At the transition-state theory on HSE06-D3(BJ)//r2SCAN+rVV10 level, the reaction N-Zr(C5H5)(NH2)2* + NH3 → N-Zr(NH2)3* + CpH (co-reactant's ligand exchange; following N-H* + ZrCp(NMe2)3 → N-Zr(C5H5)(NMe2)2* + HNMe2 and then N-Zr(C5H5)(NMe2)2* + NH3 → N-Zr(C5H5)(NH2)(NMe2)* + HNMe2 and then N-Zr(C5H5)(NH2)(NMe2)* + NH3 → N-Zr(C5H5)(NH2)2* + HNMe2; the grafted Zr is bonded to one NH of the surface) on β-Si3N4(0001) with 6.0 NH2 and 6.0 NH per nm² (1.50 nm² cell) (remark: r2SCAN+rVV10 missed its lab check on barriers; a higher saddle may lie on the way) shows a log10 of the rate of crossing the barrier in s⁻¹ (from the gas at 1 Torr, per free site, 100 °C) of -15.1, a log10 of the rate of crossing the barrier in s⁻¹ (from the gas at 1 Torr, per free site, 200 °C) of -11.3, a log10 of the rate of crossing the barrier in s⁻¹ (from the gas at 1 Torr, per free site, 300 °C) of -8.8, a log10 of the rate of crossing the barrier in s⁻¹ (from the gas at 1 Torr, per free site, 400 °C) of -7.0, a log10 of the rate constant of crossing the barrier in s⁻¹ (from the adsorbed state, 100 °C) of -11.3 and a log10 of the rate constant of crossing the barrier in s⁻¹ (from the adsorbed state, 200 °C) of -5.9.
According to transition-state theory on HSE06-D3(BJ)//r2SCAN+rVV10 with a ωB97M-V cluster correction, the reaction O-Si(NMe2)3* + NH3 → O-Si(NH2)(NMe2)2* + HNMe2 (co-reactant's ligand exchange; following O-H* + Si(NMe2)4 → O-Si(NMe2)3* + HNMe2; the grafted Si is bonded to one O of the surface) on α-cristobalite SiO2(101) with 4.9 single silanols per nm² (1.63 nm² cell) (remark: r2SCAN+rVV10 missed its lab check on barriers; a higher saddle may lie on the way) has a log10 of the rate of crossing the barrier in s⁻¹ (from the gas at 1 Torr, per free site, 100 °C) of -13.4, a log10 of the rate of crossing the barrier in s⁻¹ (from the gas at 1 Torr, per free site, 200 °C) of -10.5, a log10 of the rate of crossing the barrier in s⁻¹ (from the gas at 1 Torr, per free site, 300 °C) of -8.6, a log10 of the rate of crossing the barrier in s⁻¹ (from the gas at 1 Torr, per free site, 400 °C) of -7.2, a log10 of the rate constant of crossing the barrier in s⁻¹ (from the adsorbed state, 100 °C) of -10.7 and a log10 of the rate constant of crossing the barrier in s⁻¹ (from the adsorbed state, 200 °C) of -6.3.
At the transition-state theory on HSE06-D3(BJ)//r2SCAN+rVV10 level, the etch step (*Si)SiF3 + Cl(g) → *Si• + SiClF3(g) (Cl• breaking the last Si-Si back bond; once the site has reacted with 2 F2) on Si(111) terminated with one F per outermost Si atom (A = 1.15 nm² per surface cell) (remark: this method missed its lab check on barriers; an adsorbed atom starts beneath the surface; its electronic state is in doubt; semilocal DFT tends to lower or remove radicals' barriers; without the halogen atom's spin-orbit coupling) shows a log10 of the rate of crossing the barrier in s⁻¹ (from the gas at 1 Torr, per free site, 25 °C) of -0.4, a log10 of the rate of crossing the barrier in s⁻¹ (from the gas at 1 Torr, per free site, 250 °C) of 1.7 and a log10 of the rate of crossing the barrier in s⁻¹ (from the gas at 1 Torr, per free site, 600 °C) of 2.8.
According to transition-state theory on rev-vdW-DF2//r2SCAN+rVV10, the etch step (*Ge)(*GeF)2GeF + H2O(g) → (*Ge)(*GeF)GeF(OH) + *GeHF (H2O breaking the Ge-Ge chain bond) on Ge(110) with a single fluorine atom chemisorbed on each first-layer germanium atom (1.36 nm² slab model) (remark: r2SCAN+rVV10 missed its lab check on barriers) has a log10 of the rate of crossing the barrier in s⁻¹ (from the gas at 1 Torr, per free site, 25 °C) of -15.3, a log10 of the rate of crossing the barrier in s⁻¹ (from the gas at 1 Torr, per free site, 250 °C) of -8.1, a log10 of the rate of crossing the barrier in s⁻¹ (from the gas at 1 Torr, per free site, 600 °C) of -4.1, a log10 of the rate constant of crossing the barrier in s⁻¹ (from the adsorbed state, 25 °C) of -12.6, a log10 of the rate constant of crossing the barrier in s⁻¹ (from the adsorbed state, 250 °C) of -2.0 and a log10 of the rate constant of crossing the barrier in s⁻¹ (from the adsorbed state, 600 °C) of 3.6.